Simulation summary

r²SCAN ΔSCF on HSE06 geometries predicts that an O atom (bonded to 3 Hf at 1.97 to 2.27 Å; 3.6 Å into the amorphous HfO2 from the SiO2/HfO2 interface nearest the channel's lower face) in a stack of HfO2/SiO2 on Si0.5Ge0.5(001) strained to Si (remark: atoms' shifts narrowly missed their lab check; one small model of the interface; the alloy is an ordered stand-in; a final state kept from drawing electrons into an empty level; includes this model's interface dipole) has an O 1s XPS chemical shift referenced to the mean line in the interior of the amorphous SiO₂ above the channel of -1.42 eV. r²SCAN ΔSCF on HSE06 geometries predicts that an O atom (bonded to 1 H at 0.98 Å, 1 Si at 1.82 Å and 1 Hf at 2.20 Å; bonded to the added H; 0.6 Å into the amorphous SiO2 from the interface) at an O vacancy with added H (charge +3; 1.4 Å into the amorphous SiO2 from the interface) in a stack of orthorhombic-phase (100) Hf₀.₅Zr₀.₅O₂ on top of a-SiO₂ (remark: atoms' shifts narrowly missed their lab check; one small model of the interface; the alloy is an ordered stand-in; includes a wider rearrangement of the stack; atoms move off their sites; the passivant doesn't stay bonded at the defect; includes this model's interface dipole) has an oxygen 1s binding-energy shift relative to the mean line inside defect-free orthorhombic Hf₀.₅Zr₀.₅O₂ of 2.61 eV. r²SCAN ΔSCF predicts that W on Hf's site next to Y on Hf's site in monoclinic HfO2 [P21/c] (charge +1, atom: O with 1 W at 1.86 Å, 1 Hf at 2.20 Å and 1 Y at 2.37 Å, 1.9 Å from the defect) (remark: such values missed their lab check) has a ΔEB(O 1s) relative to the same site in the perfect lattice of 0.83 eV, an O 1s binding energy minus its site-averaged value in the defect-free lattice of 0.59 eV, an initial-state contribution to the O 1s core-level shift relative to the same site in the perfect crystal of 1.25 eV and a final-state relaxation contribution to the O 1s BE shift from the perfect-lattice value at the same site of -0.42 eV. PBEsol ΔSCF on r²SCAN+rVV10 geometries gives an O atom (bonded to C; O-C 1.17 Å; one of 3 alike) of intact adsorbed Mo(CO)6 on bare Pt(111) slab (coverage 0.94 per nm²) (remark: not checked against measurements; at best metastable, as a reacted form is lower) an O 1s XPS chemical shift (work function of the adsorbate-free surface added) from O bound to C in gas-phase molybdenum hexacarbonyl of -2.59 eV. HSE06 ΔSCF on r²SCAN geometries predicts that an O atom (of a hydroxyl; neighbours Ga at 2.02 Å (which has 5 O), In at 2.17 Å (6 O), Zn at 2.23 Å (4 O); H at 0.969 Å; 0.97 Å from the defect) at interstitial H (charge -1; as a hydroxyl; nearest metals Ga at 2.5 Å, Zn at 2.7 Å, In at 2.7 Å, Ga at 3.0 Å and In at 3.0 Å) in amorphous In-Ga-Zn-O (In:Ga:Zn = 1:4:1) (remark: a learned potential made the glass; it may ionize in a larger cell; metals trap two of the electrons, and in HSE06 such forms are almost never as stable as charge +1; includes a lasting rearrangement of the glass; without the cell's charged background, about 0.2 eV higher per unit of positive charge) has an EB(O 1s) − ⟨EB(O 1s, defect-free film)⟩ of 1.56 eV. HSE06 ΔSCF on r²SCAN+rVV10 geometries predicts that an O atom (bonded to C and Hf; one of 3 alike) of intact adsorbed Hf(OEt)4 on a-Al₂O₃ (7.2 OH/nm²) (coverage 0.45 per nm²) (remark: not checked against measurements; one small patch, and a learned potential made the glass; the surface is metastable, as it has a lower form; a bond of the surface opens) has a core-level O 1s binding-energy shift (relative to O bonded to C and Hf in gaseous Hf(OEt)4, a mean over 4 such atoms) of -1.26 eV. PBEsol ΔSCF on HSE06 geometries predicts that an O atom (bonded to 2 Si at 1.60 to 1.61 Å with an angle of 138°; 5.3 Å from the defect's centre; 4.5 Å into the amorphous SiO2 from the interface) at an O vacancy (charge 0; 2.0 Å into the amorphous SiO2 from the interface) in a stack of monoclinic HfO2(001) on amorphous SiO2 (remark: atoms' shifts narrowly missed their lab check; one small model of the interface) has a ΔBE (O 1s, same atom, with defect minus without) of -0.12 eV, an O 1s chemical shift due to initial-state effects, relative to the same atom in the defect-free system of -0.11 eV and a final-state (screening) contribution to the O 1s binding energy shift relative to the same atom in the defect-free structure of -0.01 eV. r²SCAN ΔSCF predicts that an O atom (neighbours Zn at 1.94 Å (which has 4 O), Zn at 2.06 Å (4 O), Zn at 2.07 Å (4 O), In at 2.19 Å (5 O); 1.76 Å from the defect) at an O vacancy holding one H (charge +1; as H on metal; the missing O was bonded to 2 In and 2 Zn; nearest metals Zn at 1.9 Å, In at 2.0 Å, Zn at 2.3 Å, In at 2.4 Å and Zn at 3.3 Å) in amorphous In-Zn-O with In:Zn = 1:2 (remark: not checked against measurements; a learned potential made the glass; without the cell's charged background, about 0.2 eV higher per unit of positive charge) has an EB(O 1s) − ⟨EB(O 1s, defect-free film)⟩ of 0.07 eV. LAK ΔSCF on r²SCAN geometries predicts that an O atom (neighbours Zn at 1.90 Å (which has 4 O), In at 2.07 Å (4 O), In at 2.10 Å (6 O); 3.11 Å from the defect) at an O vacancy holding two H (charge 0; as two H on metals; the missing O was bonded to 3 In and 1 Zn; nearest metals In at 2.0 Å, In at 2.1 Å, In at 2.4 Å, Zn at 2.7 Å and In at 3.3 Å) in amorphous In-Zn oxide (In:Zn = 2:1) (remark: not checked against measurements; a learned potential made the glass) has an EB(O 1s) − ⟨EB(O 1s, defect-free film)⟩ of -0.29 eV. PBEsol ΔSCF on HSE06 geometries gives an O atom (bonded to 3 Al at 1.74 to 1.88 Å; 2.5 Å from the defect's centre; 2.0 Å into the amorphous Al2O3 from the interface) at an O vacancy (charge +2; 0.1 Å into the amorphous Al2O3 from the interface) in a stack of a-HfO₂-coated a-Al₂O₃ (remark: atoms' shifts narrowly missed their lab check; one small model of the interface; includes a wider rearrangement of the stack; atoms move off their sites; a lower structure may be missing) an O 1s core-level shift with respect to the mean binding energy in the interior of a-Al₂O₃ without the defect of 0.59 eV, an initial-state (IS) core-level shift ΔEIS of O 1s, with the mean binding energy inside the defect-free amorphous Al₂O₃ taken as zero of 0.41 eV and an O 1s binding energy shift arising from final-state effects, relative to the average line inside the amorphous Al₂O₃ in the absence of the defect of 0.18 eV. LAK ΔSCF on r²SCAN geometries gives an O atom (of a hydroxyl; neighbours Ga at 1.89 Å (which has 5 O), Ga at 1.94 Å (4 O); H at 0.984 Å; 0.98 Å from the defect) at an O vacancy holding two H (charge +2; as one H on metal and a hydroxyl; the missing O was bonded to 3 Ga; nearest metals Ga at 2.0 Å, Ga at 2.1 Å, Ga at 2.3 Å, Ga at 2.8 Å and Ga at 3.1 Å) in amorphous In-Ga-O with In:Ga = 1:2 (remark: a learned potential made the glass; without the cell's charged background, about 0.2 eV higher per unit of positive charge) an EB(O 1s) − ⟨EB(O 1s, defect-free film)⟩ of 1.61 eV. PBEsol ΔSCF on HSE06 geometries gives an O atom (bonded to 1 H at 1.00 Å and 2 Ga at 1.80 to 2.00 Å; bonded to the added H; 2.4 Å into the amorphous InGaZnO4 from the interface) at an O vacancy with added 2 H (charge +4; 1.9 Å into the amorphous InGaZnO4 from the interface) in a stack of a-Al₂O₃-coated a-InGaZnO₄ (remark: atoms' shifts narrowly missed their lab check; one small model of the interface; includes a wider rearrangement of the stack; atoms move off their sites; the passivant doesn't stay bonded at the defect) a ΔBE (O 1s, same atom, with defect minus without) of 2.71 eV, an O 1s chemical shift due to initial-state effects, relative to the same atom in the defect-free system of 2.37 eV and a final-state (screening) contribution to the O 1s binding energy shift relative to the same atom in the defect-free structure of 0.34 eV. HSE06 ΔSCF on r²SCAN geometries predicts that the O atom (of those within 4 Å) whose 1s level changes most at an O vacancy (charge +2) in amorphous In-Zn oxide (In:Zn = 5:1) (remark: not checked against measurements; a learned potential made the glass; without the cell's charged background, about 0.2 eV higher per unit of positive charge; some sites aren't minima in HSE06; some sites include a lasting rearrangement of the glass) has an O 1s BE shift vs. the defect-free film's O mean (average of the 13 sites with 4 In as bonded neighbors) of 0.47 eV. r²SCAN ΔSCF gives an O atom (of a hydroxyl; neighbours In at 2.17 Å (which has 6 O), In at 2.20 Å (6 O), In at 2.44 Å (6 O); H at 1.020 Å; 1.02 Å from the defect) at interstitial H (charge +1; as a hydroxyl; nearest metals In at 2.5 Å, In at 2.6 Å, In at 2.8 Å, Ga at 2.8 Å and In at 3.1 Å) in amorphous In-Ga-O with In:Ga = 2:1 (remark: a learned potential made the glass; without the cell's charged background, about 0.2 eV higher per unit of positive charge) an EB(O 1s) − ⟨EB(O 1s, defect-free film)⟩ of 1.21 eV. r²SCAN ΔSCF predicts that the Oᵢ-Zr_Y associate in cubic yttrium oxide (charge -1, on the Y site with 6 O at 2.25 to 2.33 Å, atom: O with 1 Zr at 2.06 Å, 3 Y at 2.26 to 2.29 Å and 4 O at 2.51 to 2.65 Å, part of the defect) (remark: such values missed their lab check) has an O 1s core-electron binding energy shift (ΔCEBE) relative to the pristine lattice of -0.73 eV, an initial-state O 1s binding-energy shift with respect to the pristine crystal of -0.74 eV and a core-hole screening component of the oxygen 1s XPS chemical shift vs. the defect-free crystal of 0.01 eV. RPBE ΔSCF on r²SCAN+rVV10 geometries predicts that an O atom (bonded to H, and to Ti of the surface) of intact adsorbed OH on (111) face of TiN with NH filling all positions of the missing next nitrogen layer (coverage 1.08 per nm²) (remark: not checked against measurements; an idealized termination; a bond of the surface opens) has a shift in O 1s core ionisation energy (binding energy plus adsorbate-free surface work function) relative to oxygen attached to 2 H in H₂O gas of -5.31 eV. RPBE ΔSCF on r²SCAN+rVV10 geometries gives an O atom (bonded to C and Si, and to Ti of the surface; one of 2 alike) of intact adsorbed Si(OEt)4 on clean C54-TiSi₂(001) slab (coverage 0.64 per nm²) (remark: not checked against measurements; the thin slab distorts; the surface is metastable, as it has a lower form) a core-level O 1s binding-energy shift (relative to O bonded to C and Si in gaseous Si(OEt)4, after adding the adsorbate-free surface's work function) of -2.10 eV. HSE06 ΔSCF on r²SCAN geometries gives an O atom (neighbours In at 2.03 Å (which has 4 O), In at 2.11 Å (5 O), In at 2.13 Å (6 O); 3.08 Å from the defect) at an O vacancy (charge +2; the missing O was bonded to 2 In and 1 Ga; nearest metals Ga at 2.0 Å, In at 2.5 Å, In at 3.0 Å, In at 3.2 Å and Ga at 3.4 Å) in amorphous In-Ga oxide (In:Ga = 3:1) (remark: not checked against measurements; a learned potential made the glass; includes a lasting rearrangement of the glass; without the cell's charged background, about 0.2 eV higher per unit of positive charge) an EB(O 1s) − ⟨EB(O 1s, defect-free film)⟩ of -0.35 eV. PBEsol ΔSCF on HSE06 geometries gives an O atom (bonded to 1 B at 1.35 Å and 1 Si at 1.60 Å with an angle of 151°; bonded to the added B; 4.2 Å into the amorphous SiO2 from the interface) at a Si dangling bond (backed by three O) with B in place of the Si (charge 0; 4.1 Å into the amorphous SiO2 from the interface) in a stack of SiO₂-on-silicon system with (110) substrate orientation (remark: atoms' shifts narrowly missed their lab check; one small model of the interface) a ΔBE (O 1s, same atom, with defect minus without) of 0.24 eV, an O 1s chemical shift due to initial-state effects, relative to the same atom in the defect-free system of 0.15 eV and a final-state (screening) contribution to the O 1s binding energy shift relative to the same atom in the defect-free structure of 0.09 eV. r²SCAN ΔSCF predicts that an O atom (neighbours Zn at 1.83 Å (which has 3 O), Ga at 1.86 Å (4 O), Ga at 1.91 Å (4 O); 3.4 Å from the defect) at an O vacancy (charge +2; the missing O was bonded to 2 In and 2 Zn; nearest metals Zn at 1.8 Å, In at 2.3 Å, In at 2.3 Å, Zn at 2.8 Å and Ga at 3.3 Å) in amorphous In-Ga-Zn-O (In:Ga:Zn = 1:1:2) (remark: not checked against measurements; a learned potential made the glass; without the cell's charged background, about 0.2 eV higher per unit of positive charge) has an EB(O 1s) − ⟨EB(O 1s, defect-free film)⟩ of 0.60 eV. RPBE ΔSCF on r²SCAN+rVV10 geometries gives an O atom (bonded to C, and to 2 Mo of the surface; one of 2 alike) of intact adsorbed Cr(CO)6 on bare Mo(110) slab (coverage 0.89 per nm²) (remark: not checked against measurements) a BE(O 1s) + Φ(adsorbate-free surface) − BE(O 1s, O bonded to C in Cr(CO)₆ gas) of -3.90 eV. HSE06 ΔSCF on r²SCAN geometries gives an Ag_Mg center in periclase (magnesium oxide) (charge -1, atom: O with 5 Mg at 1.95 to 2.10 Å and 1 Ag at 2.31 Å, 2.3 Å from the defect) (remark: such values missed their lab check) an O 1s core-electron binding energy shift (ΔCEBE) relative to the pristine lattice of -0.93 eV. HSE06 ΔSCF on r²SCAN geometries predicts that an O atom (neighbours Zn at 1.88 Å (which has 4 O), Zn at 2.02 Å (4 O), Zn at 2.03 Å (4 O), In at 2.31 Å (4 O); 2.54 Å from the defect) at an O vacancy holding one H (charge -1; as H on metal; the missing O was bonded to 2 In, 1 Ga and 1 Zn; nearest metals In at 1.8 Å, Zn at 1.9 Å, Ga at 2.3 Å, In at 2.6 Å and Zn at 3.0 Å) in amorphous InGaZnO₄ (remark: not checked against measurements; a learned potential made the glass; it may ionize in a larger cell; metals trap two of the electrons, and in HSE06 such forms are almost never as stable as charge +1; without the cell's charged background, about 0.2 eV higher per unit of positive charge) has an EB(O 1s) − ⟨EB(O 1s, defect-free film)⟩ of -0.88 eV. HSE06 ΔSCF gives an O atom (bonded to 3 Hf at 2.05 to 2.28 Å; 4.0 Å from the defect's centre; 2.8 Å into the amorphous HfO2 from the interface) at an O vacancy with added 2 H (charge 0; at the interface) in a stack of HfO2 on Si(001) (remark: atoms' shifts narrowly missed their lab check; one small model of the interface) a ΔBE (O 1s, same atom, with defect minus without) of -0.01 eV. PBEsol ΔSCF on r²SCAN+rVV10 geometries gives an O atom (in C5H2F6O2; bonded to H and C; accepting an H bond from N, donating an H bond to O) of reacted hexafluoroacetylacetone (enol) (inserted into a surface Si-Si bond) on NH₂/H-terminated Si(100)-(2×1) (one of each per dimer, all NH₂ on the same side of the dimer row) (coverage 0.85 per nm²) (remark: not checked against measurements; other products may be lower) a core-level O 1s binding-energy shift relative to O bonded to H and C in gaseous Hhfac of -2.54 eV. LAK ΔSCF on r²SCAN geometries predicts that an O atom (neighbours Ga at 1.90 Å (which has 4 O), Zn at 2.03 Å (4 O), In at 2.08 Å (4 O), In at 2.41 Å (5 O); 2.58 Å from the defect) at an O vacancy (charge +2; the missing O was bonded to 4 In; nearest metals In at 2.0 Å, In at 2.3 Å, In at 2.3 Å, In at 2.4 Å and Ga at 3.8 Å) in amorphous In-Ga-Zn-O (In:Ga:Zn = 2:3:1) (remark: not checked against measurements; a learned potential made the glass; includes a lasting rearrangement of the glass; without the cell's charged background, about 0.2 eV higher per unit of positive charge) has an EB(O 1s) − ⟨EB(O 1s, defect-free film)⟩ of 0.79 eV. r²SCAN ΔSCF on r²SCAN+rVV10 geometries gives an O atom (in C5H2F6O2; bonded to C, and to Si of the surface; accepting an H bond from O) of reacted hexafluoroacetylacetone (enol) (inserted into a surface Ge-Si bond) on Si₀.₅Ge₀.₅(100) surface with OH bound to the Si atom and H to the Ge atom of each dimer, on alternating sides of the row (coverage 0.82 per nm²) (remark: not checked against measurements; one random arrangement of the alloy; other products may be lower) a core-level O 1s binding-energy shift relative to O bonded to C in gaseous Hhfac of -2.23 eV, an initial-state part of the O 1s shift (relative to O bonded to C in gaseous Hhfac) of -0.48 eV and a final-state part of the O 1s core-level shift relative to O bonded to C in gas-phase Hhfac of -1.75 eV. r²SCAN ΔSCF predicts that a S_O center in monoclinic gallium oxide (charge +4, on the O site with 3 Ga at 1.84 to 1.94 Å, atom: O with 1 S at 1.58 Å and 1 Ga at 1.98 Å, 1.6 Å from the defect) (remark: such values missed their lab check; metastable, as the same atoms form a lower defect) has a ΔEB(O 1s) relative to the same site in the perfect lattice of 3.60 eV, an O 1s binding energy minus its site-averaged value in the defect-free lattice of 3.38 eV, an initial-state contribution to the O 1s core-level shift relative to the same site in the perfect crystal of 3.64 eV and a final-state relaxation contribution to the O 1s BE shift from the perfect-lattice value at the same site of -0.04 eV. LAK ΔSCF on r²SCAN geometries gives an O atom (neighbours Ga at 1.85 Å (which has 4 O), Ga at 1.88 Å (5 O), Ga at 1.99 Å (5 O)) in amorphous In-Ga-Zn-O (In:Ga:Zn = 3:1:1) (defect-free, quenched sample 7) (remark: not checked against measurements; a learned potential made the glass) an EB(O 1s) − ⟨EB(O 1s, defect-free film)⟩ of 0.26 eV. HSE06 ΔSCF predicts that an O atom (bonded to 2 Si at 1.61 Å with an angle of 173°; 3.1 Å from the defect's centre; 2.5 Å into the amorphous SiO2 from the interface at the Ga face (0001) of GaN) at a Ga dangling bond (backed by three N) with added F (charge 0; at the interface at the Ga face (0001) of GaN) in a stack of SiO₂/GaN stack with interfaces on the polar GaN faces (remark: atoms' shifts narrowly missed their lab check; one small model of the interface) has a ΔBE (O 1s, same atom, with defect minus without) of -0.15 eV. HSE06 ΔSCF gives an O atom (bonded to 1 H at 0.99 Å, 1 Zn at 2.01 Å and 1 In at 2.10 Å; bonded to the added H; 5.0 Å into the amorphous InGaZn4O7 from the interface) at Hf on Zn's site with added H (charge +3; 3.5 Å into the amorphous InGaZn4O7 from the interface) in a stack of a-HfO₂-coated a-InGaZn₄O₇ (remark: atoms' shifts narrowly missed their lab check; one small model of the interface; includes a wider rearrangement of the stack) a ΔBE (O 1s, same atom, with defect minus without) of 1.55 eV. r²SCAN ΔSCF on HSE06+D3(BJ) geometries gives an O atom (bonded to 3 Hf at 1.99 to 2.17 Å; 0.2 Å from the defect's centre; 6.2 Å into the amorphous HfO2 from the interface) at an O vacancy (charge +2; 6.4 Å into the amorphous HfO2 from the interface) in a stack of amorphous HfO₂ on single-layer WSe₂ (remark: atoms' shifts narrowly missed their lab check; one small model of the interface; includes a wider rearrangement of the stack; an unsure alignment; atoms move off their sites; the defect has rebonded away from its first site) an O 1s core-level shift with respect to the mean binding energy in the interior of a-HfO₂ without the defect of 0.70 eV.